Simulation summary

HSE06 run on wurtzite GaN (P63mc), Fe on Ga's site next to P on N's site, charge 0, spin 5/2, about C3v symmetry finished: total iron spin population = 4.01 electrons, total gallium spin population = 0.15 electrons, total nitrogen spin population = 0.65 electrons, total phosphorus spin population = 0.18 electrons